Computed values

| formula | symmetry | case | method | remark | enthalpy of formation [eV per atom] |
|---|---|---|---|---|---|
| VGd<sub>2</sub>AsO<sub>8</sub> | #51 | superlattice with 2/2 periodicity | hybrid DFT (HSE06) | doubtful: it includes the strain energy of another functional's geometry | -2.8 |